{"formula": "single adsorbed nickel atom on a pseudomorphic nickel double layer supported on Cu(100)", "xc": "transition-state theory on PBEsol", "remark": "not checked against measurements; the added element's arrangement is assumed", "rate per path of hopping in the easiest direction (25 °C) [s⁻¹]": 0.051, "rate per path of hopping in the easiest direction (100 °C) [s⁻¹]": 31, "rate per path of hopping in the easiest direction (250 °C) [s⁻¹]": 46000, "rate per path of hopping in the easiest direction (400 °C) [s⁻¹]": 2.6e+06}